Computed values

| formula | space group | system | functional | remark | result |
|---|---|---|---|---|---|
| Mo4C3Si | Pmm2 | - | HSE06 | - | calculated VBM–CBM gap 0.00 eV |
| Cd2 Pd1 | P-3m1, #164 | - | HSE06 | - | average volume per atom 19.1 Å³ per atom |
| Mg2Cd3S4Se | Imm2 | -0.75% biaxial strain in the (001) plane | GGA-PBEsol | without LO-TO splitting | ω_max(Γ) 370 1/cm |
| NbV2Au9 | P-3m1 | - | HSE06 | - | average volume per atom 17.8 Å³ per atom |
| CaCdSe2 | R-3m | on the lattice of CaMgSe2 | PBE0 | - | calculated VBM–CBM gap 3.46 eV |
| Al1 As2 Ga1 O8 | I-4m2, #119 | - | r²SCAN | - | ε∞ (isotropic average) 3.705; directionally averaged long-wavelength refractive index 1.925 |
| Ir2 Mn1 Sc2 Sn1 | P-3m1, #164 | - | MACE-MPA-0 (machine-learned potential) | - | shear modulus (VRH average) 44.31 GPa; isotropic Young's modulus in the Voigt–Reuss–Hill (VRH) scheme 118.0 GPa; C11 208.4 GPa; C12 78.00 GPa; C13 64.90 GPa; C33 215.0 GPa |
| InGaSSe | R3m | - | HSE06+D3(BJ) | - | calculated VBM–CBM gap 1.52 eV |